Computed values

Within r²SCAN+rVV10, the reaction Si-O + H2 → Si-H + H-O of one molecule with one Si-O bond in HfSiO4 (amorphous) (at one 1.6 Å bond picked for a low product, with the attacked Si bonded to 4 O, and the leaving O to 2 Si at an angle of 130° to the bond, in the product) (remark: a learned potential made the glass; the attacked bond doesn't fully break) is found to have a Bader charge of the attacked Si of 3.13 e, a Bader charge of the leaving O of -1.53 e, a Bader charge of the molecule's attacking H of -0.66 e and a Bader charge of the transferred H of 0.67 e.